Computed values

According to DFT-PBEsol, a neutral H interstitial in Au8Ag3In2 [Cmmm] (26-atom cell) has a N(E) within ~0.4 eV of EF of 0.287 states/eV per atom.